W$_{2}$Co$_{2}$CSe (Pmn2$_{1}$, No. 31), (100) face, 5.7 Å thick by DFT-PBEsol → work function 4.69 eV
SnGe (P$\bar{6}$m2, No. 187), (0001) face, hydrogen-terminated film, 14.4 Å thick by DFT-PBEsol → work function 4.48 eV
HfSeTe (P3m1), sheet, 2 layers by PBE+D3(BJ) (remark: doubtful) → work function 4.85 eV
As$_{2}$S$_{3}$, neutral missing arsenic atom (site 3 of 4) in a sheet, 20 atoms/cell by DFT-r2SCAN (remark: doubtful) → work function 5.11 eV
Fe$_{3}$Ge$_{2}$ (P$\bar{6}$m2, No. 187), (11$\bar{2}$0) face, 7.9 Å thick by DFT-PBEsol → work function 4.79 eV
orthorhombic NiGe (Pnma, No. 62), (100) face, 7.9 Å thick by DFT-PBEsol → work function 4.69 eV
K (Im$\bar{3}$m, No. 229), (111) face, 12.1 Å thick by DFT-PBE → work function 2.26 eV; vs lab value: K (Im-3m): work function 2.25 eV (mean of literature values)
IrPdGe (P4/nmm, No. 129), (100) face, 5.7 Å thick by DFT-PBEsol → work function 4.97 eV
MgAu, (110)-cut slab, ca. 9 Å thick, outermost magnesium exchanged for yttrium by DFT-PBEsol → work function 3.06 eV
rock-salt AlAs (Fm$\bar{3}$m, No. 225), (001) face, 13.3 Å thick by PBE+D3(BJ) → work function 4.68 eV
CoNiSi$_{2}$ (Pmc2$_{1}$, No. 26), (010) face, 17.5 Å thick by DFT (LDA) → work function 4.48 eV
rock-salt NiO, (001) face, 10.2 Å thick by DFT-PBE (remark: doubtful) → work function 4.51 eV; vs lab value: NiO (Fm-3m): work function 6.3 eV (photoemission spectroscopy)
TaNbC2 (P-6m2), (11-20) surface, 6.1 Å film by DFT-PBE → work function 3.34 eV
ThNiIn (P-62m), (10-10) surface, 6.3 Å film by DFT-r2SCAN → work function 2.99 eV
fluorite-type PtAl$_{2}$ (Fm$\bar{3}$m, No. 225), (110) face, 8.4 Å thick by rSCAN → work function 4.60 eV
Pd (Fd$\bar{3}$m, No. 227), (001) face, 4.8 Å thick by DFT-PBEsol → work function 5.01 eV; vs lab value: Pd (Fm-3m): work function 5.12 eV (given as chemical potential of solid metal)
InGaSe$_{2}$, lead at the gallium position in a sheet, 1-in-9 replacement by DFT-PBEsol (remark: doubtful) → work function 4.68 eV
NbCo$_{3}$ (P6$_{3}$/mmc, No. 194), (0001) face, 4.1 Å thick by RPBE → work function 4.52 eV
Cu$_{2}$Al$_{3}$ (P$\bar{3}$m1, No. 164), (10$\bar{1}$1) face, 8.8 Å thick by DFT-PBE → work function 4.20 eV
BaFe2S3 (Cmcm), (110) surface, 13.5 Å film by DFT-r2SCAN (remark: doubtful) → work function 3.51 eV
Ni$_{2}$In$_{3}$ (P$\bar{3}$m1, No. 164), (10$\bar{1}$0) face, 7.5 Å thick by DFT-r2SCAN → work function 4.38 eV
TaB (Fm$\bar{3}$m, No. 225), (001) face, 13.8 Å thick by DFT-PBE → work function 4.86 eV; vs lab value: TaB (Cmcm): work function 2.89 eV
ScSb$_{3}$Se$_{2}$Te$_{4}$, tin at the antimony position (site 2 of 3) in a sheet, 1-in-6 replacement by WC (remark: doubtful) → work function 4.86 eV
TiSi2-type TiGe$_{2}$, (100) face, 4.9 Å thick by DFT-r2SCAN → work function 4.69 eV
HfTaNbC$_{3}$ (Imm2, No. 44), (010) face, 4.5 Å thick by DFT-PBEsol → work function 3.30 eV
Pt2GeSi, (100) film, about 7 Å thick ({110} on the underlying tetragonal axes), with Sn for the outermost Ge by DFT-PBEsol → work function 4.41 eV
CoPt (P2/m, No. 10), (001) face, 19.4 Å thick by DFT-r2SCAN → work function 5.28 eV
Ni$_{2}$GeSi, (010)-cut slab, slab thickness of about 12 Å, indexed in the ordered cell, Ge atoms nearest the surface replaced with Sn by DFT-r2SCAN → work function 4.18 eV
CrF$_{2}$ (P2$_{1}$/c, No. 14), (001) face, 4.7 Å thick by DFT-PBE → work function 4.93 eV
AgCuIn$_{4}$ (I422, No. 97), (100) face, 13.5 Å thick by DFT-r2SCAN → work function 4.08 eV
ZrPtSi$_{2}$ (Pmn2$_{1}$, No. 31), (010) face, 11.5 Å thick by rev-vdW-DF2 → work function 3.86 eV
orthorhombic PtSi, (010) face, 3.6 Å thick by DFT-PBE → work function 5.01 eV; vs lab value: PtSi (Pnma): work function 5.4 eV (approximate mid-value of reported values)